First-principles data

[PBE+D3(BJ)] monoclinic W2MoReS8 in Cm, no. 8, +2% biaxial (100) strain at constant perpendicular cell length: mean distance to the nearest neighbour = 2.405 Å, shortest distance from Mo to its first shell of neighbours = 2.415 Å, longest distance from Mo to its first shell of neighbours = 2.424 Å
[PBE] hexagonal MoN in P63/mmc, no. 194, +1.6% biaxial (0001) strain at constant perpendicular cell length: mean distance to the nearest neighbour = 2.184 Å, shortest distance from N to its first shell of neighbours = 2.168 Å, longest distance from N to its first shell of neighbours = 2.231 Å
[PBEsol] tetragonal SrHfBi2Sb4 in P4/mmm, no. 123, +3% biaxial (001) strain at constant perpendicular cell length: mean distance to the nearest neighbour = 3.273 Å, shortest distance from Sr to its first shell of neighbours = 3.524 Å, longest distance from Sr to its first shell of neighbours = 4.056 Å
[PBEsol] monoclinic GeSi2 in C2/m, no. 12, -4.5% biaxial (001) strain at constant perpendicular cell length: mean distance to the nearest neighbour = 2.298 Å, shortest distance from Ge to its first shell of neighbours = 2.322 Å, longest distance from Ge to its first shell of neighbours = 2.355 Å
[LDA] orthorhombic LiAg3 in Cmmm, no. 65, cell parameters taken from AuAg3: mean distance to the nearest neighbour = 2.840 Å, mean distance from the Li site to its 12 nearest neighbours = 2.841 Å
[PBEsol] Sn3Si5 in Cm, on the lattice of Ge3Si5: mean distance to the nearest neighbour = 2.314 Å, mean distance from the Sn site to its 4 nearest neighbours = 2.481 Å
[r²SCAN] orthorhombic ScNbC2 in Pmma, no. 51, cell parameters taken from ScNbB2: mean distance to the nearest neighbour = 2.142 Å, mean distance from the C site to its 2 nearest neighbours = 2.197 Å
[PBE] orthorhombic Fe8Co5Pd3 in Cmm2, no. 35, +3% biaxial (001) strain at constant perpendicular cell length: mean distance to the nearest neighbour = 2.479 Å, shortest distance from Fe to its first shell of neighbours = 2.425 Å, longest distance from Fe to its first shell of neighbours = 3.071 Å
[PBEsol] BiNbS2Se2, sheet, +1.5% biaxial strain in its plane: mean distance to the nearest neighbour = 2.521 Å, height between the outermost atoms = 3.094 Å, shortest distance from Se to its first shell of neighbours = 2.692 Å, longest distance from Se to its first shell of neighbours = 2.841 Å
[PBE] cubic LiNi2Sn in Fm-3m, no. 225, cell parameters taken from MnNi2Sn: mean distance to the nearest neighbour = 2.623 Å, mean distance from the Li site to its 8 nearest neighbours = 2.623 Å
[LDA] GeSSe, sheet: mean distance to the nearest neighbour = 2.426 Å, height between the outermost atoms = 3.034 Å, lattice constant a = 3.467 Å, lattice constant b = 5.966 Å, mean distance from the Ge site to its 6 nearest neighbours = 2.464 Å
[PBE] monoclinic HfZr5N6 in C2/m, no. 12, ε = +1.5% along [001], all other strain components zero: mean distance to the nearest neighbour = 2.283 Å, shortest distance from N to its first shell of neighbours = 2.268 Å, longest distance from N to its first shell of neighbours = 2.339 Å
[PBEsol] orthorhombic TiB in Pnma, no. 62, [001], [010] shear strain component = +4.5%: mean distance to the nearest neighbour = 2.042 Å, shortest distance from B to its first shell of neighbours = 1.780 Å, longest distance from B to its first shell of neighbours = 1.832 Å
[PBEsol] tetragonal NaLaZr2O6 in P4/mmm, no. 123, cell parameters taken from NaLaTi2O6: mean distance to the nearest neighbour = 2.078 Å, mean distance from the Zr site to its 6 nearest neighbours = 1.951 Å
[PBE] tetragonal SrPbSn2O6 in I-42m, no. 121, ε = -1.5% along [110], all other strain components zero: mean distance to the nearest neighbour = 2.180 Å, shortest distance from Sn to its first shell of neighbours = 2.058 Å, longest distance from Sn to its first shell of neighbours = 2.096 Å
[r²SCAN] PdSe2, sheet: mean distance to the nearest neighbour = 2.406 Å, height between the outermost atoms = 1.495 Å, lattice constant a = 5.682 Å, lattice constant b = 5.869 Å, mean distance from the Se site to its 3 nearest neighbours = 2.425 Å
[PBE] Ta2CTe2, 2D form: mean distance to the nearest neighbour = 2.495 Å, height between the outermost atoms = 6.274 Å, lattice constant a = 3.428 Å, mean distance from the Te site to its 3 nearest neighbours = 2.835 Å
[PBEsol] rhombohedral MgGeN2 in R-3m, no. 166, cell parameters taken from MgSnN2: mean distance to the nearest neighbour = 2.194 Å, mean distance from the Ge site to its 6 nearest neighbours = 2.146 Å
[PBEsol] Al2BN3, 2D form, under an in-plane biaxial strain of -1%: mean distance to the nearest neighbour = 1.562 Å, height between the outermost atoms = 0.000 Å, shortest distance from B to its first shell of neighbours = 1.453 Å, longest distance from B to its first shell of neighbours = 1.453 Å
[LDA] tetragonal Sr2TiSnO6 in P4/mmm, no. 123, cell parameters taken from Sr2PbSnO6: mean distance to the nearest neighbour = 2.183 Å, mean distance from the Ti site to its 6 nearest neighbours = 2.025 Å
[r²SCAN] As2Te3, sheet, +2.4% biaxial strain in its plane: mean distance to the nearest neighbour = 2.697 Å, height between the outermost atoms = 5.963 Å, shortest distance from As to its first shell of neighbours = 2.609 Å, longest distance from As to its first shell of neighbours = 2.992 Å
[PBEsol] MoSnS4, sheet: mean distance to the nearest neighbour = 2.429 Å, height between the outermost atoms = 2.861 Å, lattice constant a = 3.409 Å, lattice constant b = 6.429 Å, mean distance from the Mo site to its 6 nearest neighbours = 2.413 Å
[PBEsol] tetragonal PbO2 in P42/mnm, no. 136, cell parameters taken from MnO2: mean distance to the nearest neighbour = 1.834 Å, mean distance from the Pb site to its 6 nearest neighbours = 1.875 Å
[PBEsol] orthorhombic In2SbCl in Pmn21, no. 31, ε = +2% along [010], all other strain components zero: mean distance to the nearest neighbour = 2.711 Å, shortest distance from In to its first shell of neighbours = 2.601 Å, longest distance from In to its first shell of neighbours = 3.240 Å
[PBEsol] Nb2MoS4Se2, 2D form: mean distance to the nearest neighbour = 2.450 Å, height between the outermost atoms = 3.298 Å, lattice constant a = 3.287 Å, lattice constant b = 17.06 Å, mean distance from the Nb site to its 6 nearest neighbours = 2.479 Å
[PBEsol] hexagonal VAl in P-6m2, no. 187, +4.5% biaxial (0001) strain at constant perpendicular cell length: mean distance to the nearest neighbour = 2.739 Å, shortest distance from Al to its first shell of neighbours = 2.739 Å, longest distance from Al to its first shell of neighbours = 2.855 Å
[r²SCAN] TaWC2 in P4/mmm, +3.6% biaxial strain in the (100) plane, other dimensions held: mean distance to the nearest neighbour = 2.246 Å, shortest distance from C to its first shell of neighbours = 2.246 Å, longest distance from C to its first shell of neighbours = 2.295 Å
[PBEsol] orthorhombic ordered Ga0.2Al0.8Sb in Imm2, no. 44, ε = +2% along [010], all other strain components zero: mean distance to the nearest neighbour = 2.677 Å, shortest distance from Al to its first shell of neighbours = 2.680 Å, longest distance from Al to its first shell of neighbours = 2.697 Å
[PBEsol] ordered ScAsSe0.5S1.5Te, 2D form: mean distance to the nearest neighbour = 2.502 Å, height between the outermost atoms = 6.637 Å, lattice constant a = 7.685 Å, lattice constant b = 13.30 Å
[r²SCAN] sphalerite (ZnS), +1% biaxial (111) strain at constant perpendicular cell length: mean distance to the nearest neighbour = 2.344 Å, shortest distance from Zn to its first shell of neighbours = 2.344 Å, longest distance from Zn to its first shell of neighbours = 2.350 Å
[LDA] hexagonal ordered InGa0.5Al0.5O3 in P-6m2, no. 187, ε = +3% along [11-20], all other strain components zero: mean distance to the nearest neighbour = 1.954 Å, shortest distance from O to its first shell of neighbours = 1.864 Å, longest distance from O to its first shell of neighbours = 2.189 Å
[PBEsol] Sr2GaNbO6 in P4/mmm, +1.2% shear strain between [100] and [001]: mean distance to the nearest neighbour = 2.093 Å, shortest distance from O to its first shell of neighbours = 1.943 Å, longest distance from O to its first shell of neighbours = 2.024 Å